r²SCAN (on a learned potential's structure, mesh ang: 24) run on a Σ3(111) grain boundary in Mo finished: γGB = 2.114 J/m2